Compound; Symmetry; Method; Remark; Result
KAuBr₂Cl₂; C2/c, No. 15; HSE06; -; "calculated smallest valence-to-conduction band separation at the same k-point 2.44 eV; calculated band gap with SOC 2.33 eV; calculated minimum vertical band gap in the presence of SOC 2.44 eV"
FeSc₇Cl₁₂; R3̄, No. 148; HSE06; -; calculated smallest valence-to-conduction band separation at the same k-point 0.52 eV
Sn₂VF₆; P3̄m1, No. 164; HSE06; -; "calculated smallest valence-to-conduction band separation at the same k-point 2.20 eV; calculated band gap with SOC 2.18 eV"
C₁₆H₁₀O₁₀Zn₂; P1̄, No. 2; HSE06; -; "calculated smallest valence-to-conduction band separation at the same k-point 3.52 eV; calculated band gap with SOC 3.52 eV"
NH₄Y(C₂O₄)(SO₄)·H₂O; P2₁/c, No. 14; HSE06; -; "calculated smallest valence-to-conduction band separation at the same k-point 5.23 eV; calculated band gap with SOC 5.23 eV"
BaErAgS₃; C2/m, No. 12; r2SCAN; 4f levels left out; calculated smallest valence-to-conduction band separation at the same k-point 1.30 eV
Mg₂PaNpO₈; Cmmm, No. 65; HSE06; -; "calculated smallest valence-to-conduction band separation at the same k-point 2.28 eV; calculated band gap with SOC 2.01 eV; calculated minimum vertical band gap in the presence of SOC 2.03 eV"
Mn7FeO10Cl3; Fm-3m; HSE06; -; calculated smallest valence-to-conduction band separation at the same k-point 2.93 eV
Cs₂CaYbAs₂; P4̄m2, No. 115; HSE06; -; "calculated smallest valence-to-conduction band separation at the same k-point 1.64 eV; calculated band gap with SOC 1.04 eV; calculated minimum vertical band gap in the presence of SOC 1.07 eV"
Cs₂MgMnBr₆; R3̄m, No. 166; HSE06; -; calculated smallest valence-to-conduction band separation at the same k-point 4.21 eV
Na6UMo4O18; P-1; HSE06; -; "calculated smallest valence-to-conduction band separation at the same k-point 4.26 eV; calculated band gap with SOC 4.09 eV; calculated minimum vertical band gap in the presence of SOC 4.10 eV"
K₇BiO₂; Cmmm, No. 65; HSE06; -; "calculated smallest valence-to-conduction band separation at the same k-point 0.28 eV; calculated band gap with SOC 0.00 eV"
Co₃Pa(BO₃)₄; C2, No. 5; HSE06; -; "calculated smallest valence-to-conduction band separation at the same k-point 2.01 eV; calculated band gap with SOC 1.99 eV"
CeZnGeH; P3m1, No. 156; r2SCAN; -; calculated smallest valence-to-conduction band separation at the same k-point 0.38 eV
OsAl₂; I4/mmm, No. 139; HSE06; -; "calculated smallest valence-to-conduction band separation at the same k-point 2.08 eV; calculated band gap with SOC 1.05 eV; calculated minimum vertical band gap in the presence of SOC 2.07 eV"
C₄H₅O₃F₃; P1̄, No. 2; HSE06; -; "calculated smallest valence-to-conduction band separation at the same k-point 6.90 eV; calculated band gap with SOC 6.80 eV"
Tl₃In₂Br₅; C2/m, No. 12; r2SCAN+rVV10; -; "calculated smallest valence-to-conduction band separation at the same k-point 1.71 eV; calculated band gap with SOC 1.56 eV"
CdFe(SO₄)₂; C2/m, No. 12; r2SCAN+U; -; calculated smallest valence-to-conduction band separation at the same k-point 3.12 eV
K3LiP2O7; C2221; HSE06; -; "calculated smallest valence-to-conduction band separation at the same k-point 6.90 eV; calculated band gap with SOC 6.88 eV"
FrAl(SO4)2; P-3; HSE06; -; "calculated smallest valence-to-conduction band separation at the same k-point 7.50 eV; calculated band gap with SOC 7.35 eV; calculated minimum vertical band gap in the presence of SOC 7.50 eV"
Gd₂Cl₅; P2₁/m, No. 11; HSE06; -; calculated smallest valence-to-conduction band separation at the same k-point 1.47 eV
Cs₃Cd₂SnCl₉; P3̄m1, No. 164; HSE06; -; "calculated smallest valence-to-conduction band separation at the same k-point 3.38 eV; calculated band gap with SOC 2.27 eV; calculated minimum vertical band gap in the presence of SOC 3.36 eV"
RbAgTe; P6₃/mmc, No. 194; HSE06; -; "calculated smallest valence-to-conduction band separation at the same k-point 1.39 eV; calculated band gap with SOC 1.19 eV; calculated minimum vertical band gap in the presence of SOC 1.19 eV"
Mg₂RhIrO₈; Cmmm, No. 65; HSE06; -; calculated smallest valence-to-conduction band separation at the same k-point 0.71 eV